Computed values

formula, space group, case, method, result, experimental value
As32 Be16 Ge15 Sn1, P-4, -, r²SCANh, density 4.91 g/cc; energy relative to the most stable decomposition products 2 meV/atom, -
Ti3BiTe, P21/m, -, r2SCAN, density 7.34 g/cc; energy relative to the most stable decomposition products 35 meV/atom; E_coh per atom 4.18 eV atom⁻¹; DOS at E_F 0.58 per eV per atom, -
SmTl2, Cmmm, -, r2SCAN, density 11.22 g/cc; energy relative to the most stable decomposition products 19 meV/atom; DOS at E_F 0.52 per eV per atom, -
Ta2GaC MAX phase, P63/mmc, -, r2SCAN, density 13.00 g/cc; energy relative to the most stable decomposition products -11 meV/atom; E_coh per atom 7.17 eV atom⁻¹; DOS at E_F 0.38 per eV per atom, density = 13.05 g/cm³ (theoretical density from lattice parameters)
PrFeSi2, Cmcm, -, r2SCAN, density 5.81 g/cc; energy relative to the most stable decomposition products -5 meV/atom; DOS at E_F 0.38 per eV per atom, -
KCuO, I4/mmm, -, r²SCAN+rVV10, density 3.43 g/cc; energy relative to the most stable decomposition products -58 meV/atom; E_coh per atom 3.73 eV atom⁻¹, "KCuO (KAgO type, I-4m2): density = 3.27 g/cm³ (directly measured density)"
Rh1 Sr2 Zn1, P21/m, -, r2SCAN, density 5.04 g/cc; energy relative to the most stable decomposition products 36 meV/atom; E_coh per atom 2.96 eV atom⁻¹; DOS at E_F 0.41 per eV per atom, -
Ag24 P1 S32 Sb7, Cm, -, r²SCANh, density 4.89 g/cc; energy relative to the most stable decomposition products 1 meV/atom, -
Cu2 Hg1 S3 Si1 Te1, Cm, -, r²SCAN+rVV10, density 5.74 g/cc; energy relative to the most stable decomposition products 85 meV/atom; E_coh per atom 3.57 eV atom⁻¹, -
Fe5 Ni7, C2/m, -, r2SCAN, density 8.60 g/cc; energy relative to the most stable decomposition products 46 meV/atom; E_coh per atom 4.72 eV atom⁻¹; DOS at E_F 0.64 per eV per atom, -
Al2 Ge1 Mg1 N4, I-42m, -, r²SCAN+rVV10, density 3.91 g/cc; energy relative to the most stable decomposition products 37 meV/atom; E_coh per atom 5.27 eV atom⁻¹, -
Nb1 Ni1 O6 Sr2, I4/m, -, r2SCAN, density 5.86 g/cc; energy relative to the most stable decomposition products 5 meV/atom; E_coh per atom 5.86 eV atom⁻¹; DOS at E_F 0.10 per eV per atom, -
Sb1 V2, Pmmn, nonmagnetic calculation, r2SCAN, density 7.54 g/cc; E_coh per atom 4.09 eV atom⁻¹; DOS at E_F 0.624 per eV per atom, -
As16 Be8 Mo1 Si3 Sn4, I-4, -, HSEsol, density 4.94 g/cc; energy relative to the most stable decomposition products 96 meV/atom, -
Pt3Ge, I4/mcm, -, PBEsol, density 18.17 g/cc; energy relative to the most stable decomposition products -34 meV/atom; DOS at E_F 0.20 per eV per atom, -
Na1 Te1, Pbcn, -, r²SCAN+rVV10, density 4.21 g/cc; energy relative to the most stable decomposition products 2 meV/atom; E_coh per atom 2.67 eV atom⁻¹, -
Al6 Pt4 Sm1, P-6m2, -, r2SCAN, density 9.87 g/cc; energy relative to the most stable decomposition products 13 meV/atom; DOS at E_F 0.35 per eV per atom, -
As4 Mo1, C2/c, -, r2SCAN, density 6.63 g/cc; energy relative to the most stable decomposition products 67 meV/atom; E_coh per atom 3.50 eV atom⁻¹; DOS at E_F 0.14 per eV per atom, -
Zr40Al10C20N, Amm2, no spin, r2SCAN, density 5.87 g/cc; E_coh per atom 6.67 eV atom⁻¹; DOS at E_F 0.46 per eV per atom, -
N3 Sc2 Y1, P-3m1, -, r2SCAN, density 4.91 g/cc; energy relative to the most stable decomposition products 55 meV/atom; E_coh per atom 6.47 eV atom⁻¹, -
Hg1 Po3 Pt2, P-3m1, -, r2SCAN, density 12.33 g/cc; energy relative to the most stable decomposition products 4 meV/atom; E_coh per atom 3.31 eV atom⁻¹; DOS at E_F 0.23 per eV per atom, -
CaAlO(BO3), Ccc2, -, r2SCAN, density 2.61 g/cc; energy relative to the most stable decomposition products 10 meV/atom; E_coh per atom 6.46 eV atom⁻¹, -
Be1 Po31 Tb32, Pm-3m, -, r²SCAN+rVV10, density 9.61 g/cc; energy relative to the most stable decomposition products 46 meV/atom; DOS at E_F 0.56 per eV per atom, -
Mg1 Sc2 Th1, Fm-3m, -, r2SCAN, density 5.48 g/cc; energy relative to the most stable decomposition products 175 meV/atom; E_coh per atom 3.77 eV atom⁻¹; DOS at E_F 1.66 per eV per atom, -
Bi4 Te7 Y1, P-3m1, -, r²SCAN+rVV10, density 7.22 g/cc; energy relative to the most stable decomposition products 75 meV/atom; E_coh per atom 3.13 eV atom⁻¹; DOS at E_F 0.39 per eV per atom, -
Hf4BN2, C2/m, -, r2SCAN, density 12.72 g/cc; energy relative to the most stable decomposition products 62 meV/atom; E_coh per atom 7.27 eV atom⁻¹; DOS at E_F 0.30 per eV per atom, -
Hf2AgN, Cmcm, -, r2SCAN, density 12.74 g/cc; energy relative to the most stable decomposition products 24 meV/atom; E_coh per atom 6.15 eV atom⁻¹; DOS at E_F 0.30 per eV per atom, -
S1 Si12 Y16, P1, nonmagnetic calculation, r2SCAN, density 4.25 g/cc; E_coh per atom 5.13 eV atom⁻¹; DOS at E_F 0.046 per eV per atom, -
Ba3 O6 Y2, I4/mmm, -, r2SCAN, density 5.54 g/cc; energy relative to the most stable decomposition products 48 meV/atom; E_coh per atom 6.09 eV atom⁻¹, -
C1 Lu2 Se1, R-3m, -, r2SCAN, density 9.90 g/cc; energy relative to the most stable decomposition products -99 meV/atom; E_coh per atom 6.10 eV atom⁻¹, -
Ag1 Ga1 Ge1 Se4, I-4, -, r²SCAN+rVV10, density 5.41 g/cc; energy relative to the most stable decomposition products -15 meV/atom; E_coh per atom 3.45 eV atom⁻¹, "Ag1 Ga1 Ge1 Se4 (tetragonal, I-42d): density = 5.389 g/cm³ (calculated from X-ray cell)"
Te3 Zr1, P21/m, -, vdW-DF-cx, density 6.96 g/cc; energy relative to the most stable decomposition products -32 meV/atom; DOS at E_F 0.31 per eV per atom, density = 6.97 g/cm³